Simulation summary

formula	space group	case	method	remark	result
Ba2SrCa7Cd2	I4mm, No. 107	-	r2SCAN	-	mean atomic volume 42.2 Å^3/atom
Sr4IrAu	P4/mmm, No. 123	-	HISS	-	mean density of states in a window of roughly ±0.2 eV centred on EF 0.220 states/eV per atom
Al3N2P	Imm2, No. 44	+0.8% (001) biaxial strain	r2SCAN	-	energy difference ΔE with respect to the unstrained lattice 1.086 meV atom⁻¹; mean in-plane normal stress in the tension-positive convention 1.690 GPa
Mg2Zn2S3Te	R3m, No. 160	-	BLYP	-	frequency of the lowest Γ-point optical mode (negative values denote imaginary frequencies) 26.25 cm^-1
inverse perovskite Ti3InN	-	-	LDA	doubtful: it includes the strain energy of another functional's geometry	formation energy from the elements -1.11 eV atom⁻¹
VMn3Sn2C2	P3m1, No. 156	-	r2SCAN	-	density ρ 7.344 g/cm3; average nearest-neighbor distance ⟨dNN⟩ 2.246 Å; unit-cell parameter a 3.104 Å; lattice parameter c 12.93 Å; average distance from the Sn site to its 12 nearest neighbors 2.997 Å
ZnSe	R3m	-	r2SCAN	-	frequency of the lowest Γ-point optical mode (negative values denote imaginary frequencies) 44.36 cm^-1
SrCaNb2B8	Immm, No. 71	-	PBEsol	-	K0 187 GPa
PdTl2F6	Fm-3m, No. 225	-	r2SCAN	-	frequency of the lowest Γ-point optical mode (negative values denote imaginary frequencies) 44.16 cm^-1; orientationally averaged electronic relative permittivity εr,∞ 2.981; polarization-averaged long-wavelength refractive index 1.727; ne − no 0.000
InGa3TlSb5	R3m, No. 160	-	PET-OMat-S (machine-learned potential)	without LO-TO splitting	top zone-centre optical mode 201 cm^-1
MoFe3	I4/mmm, No. 139	-	PBEsol	doubtful	formation energy from the elements 0.06 eV atom⁻¹
BaLa2SnO6	R3, No. 146	-	PBEsol+D3(BJ)	-	calculated band gap Eg 2.98 eV